DFT results

[r2SCAN meta-GGA] RbPdRu2O8 (space group C2/m): mean atomic volume = 15.9 A^3/atom
[r2SCAN+rVV10] Li2PuCl8 (space group C2/m, no. 12): mean atomic volume = 28.1 A^3/atom
[r2SCAN+rVV10] BiSb11 (space group Cm): mean atomic volume = 31.1 A^3/atom
[r2SCAN+rVV10] Sn3TeSe6 (space group P2_1/m, no. 11): mean atomic volume = 28.2 A^3/atom
[r2SCAN+rVV10] C23H38N2O (space group C2, no. 5): mean atomic volume = 7.8 A^3/atom
[r2SCAN meta-GGA] Y5SiS5 (space group C2/m, no. 12): mean atomic volume = 23.9 A^3/atom
[r2SCAN meta-GGA] Y2Ni5Zn5 (space group Pmmm, no. 47): mean atomic volume = 14.7 A^3/atom
[r2SCAN meta-GGA] CsGdCr2O8 (space group P-3m1, no. 164): mean atomic volume = 20.1 A^3/atom